{"formula": "zircon-type ZrSiO₄", "case": "W interstitial, in the lowest form on its migration path", "xc": "GGA-PBEsol", "remark": "the supercell may bias an open shell's anisotropy; not checked against measurements", "lowest principal value of the force dipole tensor at defect charge q = +2, Fermi level at the top of the valence band (positive when it dilates the crystal) [eV]": 12.5, "intermediate principal value of the elastic dipole tensor (positive = expansive) for charge state +2, Fermi level at the VBM [eV]": 13.4, "highest principal component of the elastic dipole tensor, P_max (charge state +2, Fermi level at the valence band maximum, positive for expansion of the host) [eV]": 24.9}
{"formula": "zircon-type HfSiO₄", "case": "Ta interstitial, in the lowest form on its migration path", "xc": "r²SCAN", "remark": "a rival form or path lies close; the supercell may bias an open shell's anisotropy; not checked against measurements", "lowest principal value of the force dipole tensor at defect charge q = +2, Fermi level at the top of the valence band (positive when it dilates the crystal) [eV]": 14.5, "intermediate principal value of the elastic dipole tensor (positive = expansive) for charge state +2, Fermi level at the VBM [eV]": 15.5, "highest principal component of the elastic dipole tensor, P_max (charge state +2, Fermi level at the valence band maximum, positive for expansion of the host) [eV]": 33.4}
{"formula": "4H-SiC", "case": "complex formed by Si-site Mg and antisite Si on the C sublattice, in its lowest form at each charge", "xc": "HSE", "remark": "not checked against measurements", "lowest principal value of the force dipole tensor at defect charge q = -1, Fermi level at the top of the valence band (positive when it dilates the crystal) [eV]": 17.3, "intermediate principal value of the elastic dipole tensor (positive = expansive) for charge state -1, Fermi level at the VBM [eV]": 35.1, "highest principal component of the elastic dipole tensor, P_max (charge state -1, Fermi level at the valence band maximum, positive for expansion of the host) [eV]": 35.1}
{"formula": "zinc-blende GaAs", "sg": "F-43m", "case": "As on Ga's site next to Be on Ga's site, in its lowest form at each charge", "xc": "HSE", "lowest principal value of the force dipole tensor at defect charge q = +1, Fermi level at the top of the valence band (positive when it dilates the crystal) [eV]": -4.2, "intermediate principal value of the elastic dipole tensor (positive = expansive) for charge state +1, Fermi level at the VBM [eV]": -4.1, "highest principal component of the elastic dipole tensor, P_max (charge state +1, Fermi level at the valence band maximum, positive for expansion of the host) [eV]": -3.7}
{"formula": "zinc-blende ZnSe", "sg": "F-43m", "case": "Cl on Se's site next to N on Se's site, in its lowest form at each charge", "xc": "DD-r2SCAN", "remark": "not checked against measurements", "algebraically smallest eigenvalue of P_ij, the elastic dipole tensor, in the 0 charge state (positive if the crystal expands) [eV]": -11.5, "second-largest principal component of the elastic dipole tensor for charge state 0 (positive if the defect expands the lattice) [eV]": -11.2, "largest eigenvalue of the defect force-dipole tensor at charge 0 (positive when the defect expands the lattice) [eV]": -7.9}
{"formula": "A-La₂O₃", "case": "complex formed by La-site Ge and La-site Si, in its lowest form at each charge", "xc": "DD-r2SCAN", "remark": "not checked against measurements", "algebraically smallest eigenvalue of P_ij, the elastic dipole tensor, in the 0 charge state (positive if the crystal expands) [eV]": -21.5, "second-largest principal component of the elastic dipole tensor for charge state 0 (positive if the defect expands the lattice) [eV]": -15.8, "largest eigenvalue of the defect force-dipole tensor at charge 0 (positive when the defect expands the lattice) [eV]": 1.4}
{"formula": "alpha-Ge", "case": "complex formed by a substitutional S atom and a substitutional Sn atom, in its lowest form at each charge", "xc": "HSE", "lowest principal value of the force dipole tensor at defect charge q = +2, Fermi level at the top of the valence band (positive when it dilates the crystal) [eV]": 5.6, "intermediate principal value of the elastic dipole tensor (positive = expansive) for charge state +2, Fermi level at the VBM [eV]": 6.5, "highest principal component of the elastic dipole tensor, P_max (charge state +2, Fermi level at the valence band maximum, positive for expansion of the host) [eV]": 6.5}
{"formula": "ZB InP", "case": "complex formed by P-site S and an In vacancy, in its lowest form at each charge", "xc": "DD-r2SCAN", "remark": "the spin is unsure", "algebraically smallest eigenvalue of P_ij, the elastic dipole tensor, in the 0 charge state (positive if the crystal expands) [eV]": -5.1, "second-largest principal component of the elastic dipole tensor for charge state 0 (positive if the defect expands the lattice) [eV]": -4.9, "largest eigenvalue of the defect force-dipole tensor at charge 0 (positive when the defect expands the lattice) [eV]": 0.0}
{"formula": "C", "sg": "Fd-3m", "case": "B on C's site next to S on C's site, in its lowest form at each charge", "xc": "r²SCAN", "algebraically smallest eigenvalue of P_ij, the elastic dipole tensor, in the 0 charge state (positive if the crystal expands) [eV]": 21.1, "second-largest principal component of the elastic dipole tensor for charge state 0 (positive if the defect expands the lattice) [eV]": 27.5, "largest eigenvalue of the defect force-dipole tensor at charge 0 (positive when the defect expands the lattice) [eV]": 32.9}
{"formula": "rutile SnO₂", "case": "complex formed by Sn-site Ga and Sn-site Sb, in its lowest form at each charge", "xc": "HSEsol", "remark": "the supercell may bias an open shell's anisotropy; not checked against measurements", "lowest principal value of the force dipole tensor at defect charge q = +1, Fermi level at the top of the valence band (positive when it dilates the crystal) [eV]": -14.4, "intermediate principal value of the elastic dipole tensor (positive = expansive) for charge state +1, Fermi level at the VBM [eV]": -11.1, "highest principal component of the elastic dipole tensor, P_max (charge state +1, Fermi level at the valence band maximum, positive for expansion of the host) [eV]": -1.6}
{"formula": "rhombohedral perovskite LaAlO₃", "case": "complex formed by Al-site Hf and an O vacancy, in its lowest form at each charge", "xc": "r²SCAN", "remark": "rough, as the host's stress is far from linear; the supercell may bias an open shell's anisotropy; not checked against measurements", "algebraically smallest eigenvalue of P_ij, the elastic dipole tensor, in the 0 charge state (positive if the crystal expands) [eV]": 12.2, "second-largest principal component of the elastic dipole tensor for charge state 0 (positive if the defect expands the lattice) [eV]": 14.4, "largest eigenvalue of the defect force-dipole tensor at charge 0 (positive when the defect expands the lattice) [eV]": 19.5}
{"formula": "alpha-Al₂O₃", "sg": "R3̄c", "case": "complex formed by Al-site Ga and Al-site Zr, in its lowest form at each charge", "xc": "DD-r2SCAN", "remark": "not checked against measurements", "lowest principal value of the force dipole tensor at defect charge q = +1, Fermi level at the top of the valence band (positive when it dilates the crystal) [eV]": 22.2, "intermediate principal value of the elastic dipole tensor (positive = expansive) for charge state +1, Fermi level at the VBM [eV]": 22.2, "highest principal component of the elastic dipole tensor, P_max (charge state +1, Fermi level at the valence band maximum, positive for expansion of the host) [eV]": 23.8}
{"formula": "cuprite Cu₂O", "case": "complex formed by Cu-site Zn and an O vacancy, in its lowest form at each charge", "xc": "HSE", "remark": "not checked against measurements", "lowest principal value of the force dipole tensor at defect charge q = -1, Fermi level at the top of the valence band (positive when it dilates the crystal) [eV]": -9.2, "intermediate principal value of the elastic dipole tensor (positive = expansive) for charge state -1, Fermi level at the VBM [eV]": -8.6, "highest principal component of the elastic dipole tensor, P_max (charge state -1, Fermi level at the valence band maximum, positive for expansion of the host) [eV]": -6.6}
{"formula": "body-centered cubic W", "case": "complex formed by a substitutional vanadium atom and a lattice vacancy, in the lowest form on its migration path", "xc": "RPBE", "remark": "a rival form or path lies close; the same calculation in PBEsol missed its lab check", "lowest principal elastic dipole moment (positive sign: defect expands the lattice) [eV]": -14.4, "intermediate eigenvalue of the elastic dipole tensor (positive for lattice expansion) [eV]": -14.3, "largest principal value of the elastic dipole tensor (positive for lattice expansion) [eV]": -13.9}
{"formula": "α-quartz SiO₂", "sg": "P3₂21", "case": "complex formed by Si-site Al and a H interstitial, in its lowest form at each charge", "xc": "DD-r2SCAN", "remark": "not checked against measurements", "algebraically smallest eigenvalue of P_ij, the elastic dipole tensor, in the 0 charge state (positive if the crystal expands) [eV]": 0.9, "second-largest principal component of the elastic dipole tensor for charge state 0 (positive if the defect expands the lattice) [eV]": 2.1, "largest eigenvalue of the defect force-dipole tensor at charge 0 (positive when the defect expands the lattice) [eV]": 4.3}
{"formula": "cubic GaSb", "case": "Ga-site Ti, in its lowest form at each charge", "xc": "DD-r2SCAN", "remark": "not checked against measurements", "algebraically smallest eigenvalue of P_ij, the elastic dipole tensor, in the 0 charge state (positive if the crystal expands) [eV]": 2.3, "second-largest principal component of the elastic dipole tensor for charge state 0 (positive if the defect expands the lattice) [eV]": 2.3, "largest eigenvalue of the defect force-dipole tensor at charge 0 (positive when the defect expands the lattice) [eV]": 3.8}
{"formula": "diamond cubic Si", "case": "complex formed by a substitutional Al atom and a substitutional Se atom, in its lowest form at each charge", "xc": "HSE", "algebraically smallest eigenvalue of P_ij, the elastic dipole tensor, in the 0 charge state (positive if the crystal expands) [eV]": 1.8, "second-largest principal component of the elastic dipole tensor for charge state 0 (positive if the defect expands the lattice) [eV]": 6.9, "largest eigenvalue of the defect force-dipole tensor at charge 0 (positive when the defect expands the lattice) [eV]": 6.9}
{"formula": "wurtzite GaN", "sg": "P63mc", "case": "As on N's site next to P on N's site, in its lowest form at each charge", "xc": "r²SCAN", "remark": "not checked against measurements", "lowest principal value of the force dipole tensor at defect charge q = +2, Fermi level at the top of the valence band (positive when it dilates the crystal) [eV]": 21.4, "intermediate principal value of the elastic dipole tensor (positive = expansive) for charge state +2, Fermi level at the VBM [eV]": 42.5, "highest principal component of the elastic dipole tensor, P_max (charge state +2, Fermi level at the valence band maximum, positive for expansion of the host) [eV]": 46.4}
{"formula": "c-BN", "case": "complex formed by B-site C and B-site C, in its lowest form at each charge", "xc": "DD-r2SCAN", "remark": "not checked against measurements", "algebraically smallest eigenvalue of P_ij, the elastic dipole tensor, in the 0 charge state (positive if the crystal expands) [eV]": -6.0, "second-largest principal component of the elastic dipole tensor for charge state 0 (positive if the defect expands the lattice) [eV]": 12.1, "largest eigenvalue of the defect force-dipole tensor at charge 0 (positive when the defect expands the lattice) [eV]": 12.8}
{"formula": "wurtzite AlN", "case": "complex formed by N-site S and Al-site Si, in its lowest form at each charge", "xc": "r²SCAN", "remark": "the pair may not be bound; not checked against measurements", "lowest principal value of the force dipole tensor at defect charge q = +2, Fermi level at the top of the valence band (positive when it dilates the crystal) [eV]": 6.0, "intermediate principal value of the elastic dipole tensor (positive = expansive) for charge state +2, Fermi level at the VBM [eV]": 8.0, "highest principal component of the elastic dipole tensor, P_max (charge state +2, Fermi level at the valence band maximum, positive for expansion of the host) [eV]": 23.6}
{"formula": "monoclinic HfO2", "sg": "P21/c", "case": "Ba on Hf's site next to W on Hf's site, in its lowest form at each charge", "xc": "DD-r2SCAN", "remark": "the supercell may bias an open shell's anisotropy; not checked against measurements", "lowest principal value of the force dipole tensor at defect charge q = -1, Fermi level at the top of the valence band (positive when it dilates the crystal) [eV]": 16.9, "intermediate principal value of the elastic dipole tensor (positive = expansive) for charge state -1, Fermi level at the VBM [eV]": 23.8, "highest principal component of the elastic dipole tensor, P_max (charge state -1, Fermi level at the valence band maximum, positive for expansion of the host) [eV]": 41.9}
{"formula": "sphalerite (ZnS)", "case": "complex formed by Zn-site Ag and a Zn vacancy, in its lowest form at each charge", "xc": "DD-r2SCAN", "remark": "not checked against measurements", "lowest principal value of the force dipole tensor at defect charge q = -2, Fermi level at the top of the valence band (positive when it dilates the crystal) [eV]": -3.2, "intermediate principal value of the elastic dipole tensor (positive = expansive) for charge state -2, Fermi level at the VBM [eV]": 0.7, "highest principal component of the elastic dipole tensor, P_max (charge state -2, Fermi level at the valence band maximum, positive for expansion of the host) [eV]": 1.4}
{"formula": "zinc-blende CdTe", "case": "complex formed by a Cd vacancy and a H interstitial, in its lowest form at each charge", "xc": "DD-r2SCAN", "remark": "not checked against measurements", "lowest principal value of the force dipole tensor at defect charge q = +1, Fermi level at the top of the valence band (positive when it dilates the crystal) [eV]": 0.0, "intermediate principal value of the elastic dipole tensor (positive = expansive) for charge state +1, Fermi level at the VBM [eV]": 2.5, "highest principal component of the elastic dipole tensor, P_max (charge state +1, Fermi level at the valence band maximum, positive for expansion of the host) [eV]": 5.2}
{"formula": "cubic Y₂O₃", "case": "complex formed by Y-site Ge and an Y vacancy, in its lowest form at each charge", "xc": "HSE", "remark": "not checked against measurements", "lowest principal value of the force dipole tensor at defect charge q = -2, Fermi level at the top of the valence band (positive when it dilates the crystal) [eV]": -7.1, "intermediate principal value of the elastic dipole tensor (positive = expansive) for charge state -2, Fermi level at the VBM [eV]": 4.8, "highest principal component of the elastic dipole tensor, P_max (charge state -2, Fermi level at the valence band maximum, positive for expansion of the host) [eV]": 17.1}